Calculated properties

AlGaP2 (No. 115), P-4m2 ordering, 67% unlike pairs by DFT (PBEsol) → ΔE relative to the P-4m2 ordered structure (22% unlike pairs) 2.539 meV/atom